DFT results

When F_O in the Ru(0001)/a-SiO₂/Ru(0001) stack with 1.1 excess O per nm² (10.4 angstrom from the electrode's outer atomic plane at interface no. 1, inside non-crystalline SiO₂, bonding partners 2 Si, 10.5×10¹³ per square centimetre) is calculated with DFT-r2SCAN (remark: one site in one model; the defect moves or rebonds away from this site; another charge is nearly as low), the charge state at the electrode's Fermi level is 0.00 e, the number of Bader electrons that the electrode gains from the defect is -0.01, the Bader charge of the F atom is -0.88 e and the length of the F atom's shortest bond, to Si is 1.57 Å.

When the gas-phase ligand exchange Ni(CH2CHCH2)Cp + SiH2Cl2 → NiCpCl + SiH2ClCH2CHCH2 is calculated with transition-state theory with Eckart tunneling on ωB97M-V//ωB97X-D3(BJ) (remark: not checked against measurements; needs a change of spin, so may be far slower), the log10 of the rate constant in cm³ molecule⁻¹ s⁻¹ (100 °C, triplet path, high-pressure limit) is -26.1, the log10 of the rate constant in cm³ molecule⁻¹ s⁻¹ (200 °C, triplet path, high-pressure limit) is -23.6, the log10 of the rate constant in cm³ molecule⁻¹ s⁻¹ (300 °C, triplet path, high-pressure limit) is -22.0 and the log10 of the rate constant in cm³ molecule⁻¹ s⁻¹ (400 °C, triplet path, high-pressure limit) is -20.8.